First-principles data

When the reaction N-H* + SiH2(NEt2)2 → N-SiH2(NEt2)* + HNEt2 (first ligand exchange) on α-cristobalite SiO2(101) with 4.9 NH2 per nm² (1.63 nm² cell) is calculated with transition-state theory on rev-vdW-DF2//r2SCAN+rVV10 (remark: r2SCAN+rVV10 missed its lab check on barriers; the surface is metastable, as it has a lower form), the log10 k for the surface reaction of the adsorbed reactant (k in s⁻¹, 100 °C) is -5.2, the log10 k for the surface reaction of the adsorbed reactant (k in s⁻¹, 200 °C) is -1.5, the log10 k for the surface reaction of the adsorbed reactant (k in s⁻¹, 300 °C) is 0.9 and the log10 k for the surface reaction of the adsorbed reactant (k in s⁻¹, 400 °C) is 2.6.